Crystal; Space group; Case; Method; Remark; Result
triclinic Hf2AgLi3Ba4S10; P1; -; DFT-r2SCAN; -; computed band gap 1.1 eV
triclinic ordered AgAl0.75Ga0.25Te2; P1; -; PET-OMat-S (machine-learned potential); -; "shear modulus (Hill average) 14.49 GPa; Young's modulus (Hill average) 37.86 GPa; highest zone-centre vibration of the computed cell 328.8 cm⁻¹; energy of mixing from AgGaTe2 and AgAlTe2 in the P21/c structure -0.116 meV/atom; Poisson's ratio (Hill average) 0.306; longitudinal speed of sound in a polycrystal 3.109 km/s"
trigonal RuLi2Br6; P-31m; two-dimensional (2D) nanosheet, layer count 1; rVV10; -; formation energy -1.0 eV/atom
hexagonal Sn2CuCo; P-6m2; neutral V_{Co}, 32 atoms per supercell, pure elements as reference; DFT-r2SCAN; -; formation energy 0.1 eV
PdNiCuIn2; P3m1; -; DFT-r2SCAN; -; "lattice constant a 4.314 Å; lattice constant c 5.232 Å"
AgP2VS6; -; Mg_{P} in a sheet, substituted fraction x = 1/4; DFT-HSE06; "not the ground state; doubtful"; electron affinity 5.6 eV
monoclinic Ga2Au8Mg(001) slab; C2/m; 12.4 Å thick layer; DFT-PBEsol; -; computed band gap 0.0 eV
monoclinic ordered MgZn2In0.5Ga1.5O6; Pm; -; DFT-PBEsol; -; "hole mass (harmonic mean over directions) 0.854 m_e; energy of mixing from MgZn2In2O6 and MgZn2Ga2O6 in the R3m structure 43.51 meV/atom"
tetragonal Zn2MgS3(100) slab; I-4m2; 3.8 Å thick layer; AM05; -; ionization energy 6.3 eV
triclinic NiZnMg2F8; P-1; -; DFT-r2SCAN; -; "lattice constant a 4.647 Å; lattice constant b 5.561 Å; lattice constant c 5.563 Å; density 4.076 g/cm³; mean distance to the nearest neighbour 1.983 Å; mean distance from Ni to its 6 nearest neighbours 2.007 Å"
monoclinic MgSbSe2Br; C2/m; -; LAK; -; computed smallest direct gap 2.147 eV
rhombohedral ordered Ga0.8Al0.2As0.8Sb0.2; R3m; Sn_{Al}, substituted fraction x = 1/4; r2SCAN+D3(BJ)-ATM; doubtful: it includes the strain energy of another functional's geometry; substitution energy 1.7 eV
orthorhombic Al6CuRu5; Immm; -; vdW-DF-C09; -; density of states within about 0.4 eV of the Fermi level 0.544 states/eV per atom
tetragonal Pt3YAs(100) slab; I4mm; 4.0 Å thick layer; MS-B86bl; doubtful; density of states within about 0.2 eV of the Fermi level 0.606 states/eV per atom
hexagonal AlCuTi(11-20) slab; P-6m2; 4.2 Å thick layer; DFT-r2SCAN; -; density of states within about 0.2 eV of the Fermi level 1.132 states/eV per atom
WGeAs; C2/m; neutral Ge interstitial, 36-atom cell, from the pure elements; DFT-r2SCAN; -; formation energy 4.3 eV
monoclinic Ga2InSb3; C2; -; DFT-PBEsol; -; density of states within about 0.4 eV of the Fermi level 0.389 states/eV per atom
triclinic HgTi2Cl4; P-1; Se_{Cl} (site 2 of 2), substituted fraction x = 1/16; N12; doubtful: it includes the strain energy of another functional's geometry; substitution energy 1.1 eV
monoclinic Mo3NbS3Se5; Cm; N_{S} (next to 2 Mo and 1 Nb), substituted fraction x = 1/6; r2SCAN+rVV10; doubtful: the average over energy may be far from the value at the Fermi level itself, and can even change the other way; density of states within about 0.4 eV of the Fermi level 0.309 states/eV per atom
cubic LaOH; F-43m; F_{O}, substituted fraction x = 1/8; DD-RSH-CAM; -; "computed widest gap near the Fermi level 4.917 eV; computed gap between filled and empty levels 0.000 eV"
rhombohedral YSr2SbO6(11-20) slab; R-3; 5.9 Å thick layer; DFT-PBEsol; -; electron affinity 3.1 eV
rhombohedral ReSc6O12; R-3; neutral V_{Sc}, 38 atoms per supercell, pure elements as reference; DFT-r2SCAN; doubtful: the cell isn't fully relaxed; formation energy 10.5 eV
Eu2BiSb2; Immm; -; DFT-PBEsol; -; net magnetic moment 2.7 μB/atom
tetragonal Pd2PtNi7Co2; I4mm; -; PET-OMat-S (machine-learned potential); -; volume 12 Å³/atom